First-principles data

According to AFQMC on cohesion (against r2SCAN), ZnBeSn2N4 (No. 82) has a ΔE_coh (AFQMC − DFT) of 0.05 eV per atom.
According to AFQMC on cohesion (against r2SCAN), ZnBeSi2N4 (No. 7) has a ΔE_coh (AFQMC − DFT) of 0.03 eV per atom.
At the AFQMC on cohesion (against r2SCAN) level, Ba2Ca(PO4)2 (C2/m) shows a ΔE_coh (AFQMC − DFT) of -0.07 eV per atom.
According to AFQMC on cohesion (against r2SCAN), CuBeGaSe3 (No. 8) has a ΔE_coh (AFQMC − DFT) of 0.03 eV per atom.